{"formula": "W(CO)₆ adsorbed on Ge(100)-(2×1) with one OH and one H per dimer, all OH on the same side of the row", "case": "not dissociated, surface concentration 0.78E14 cm-2", "xc": "r²SCAN+rVV10", "minimum non-bonding separation of adsorbate O from surface Ge [Å]": 3.01, "largest-magnitude change in W-C bond length on adsorption (signed) [Å]": -0.020}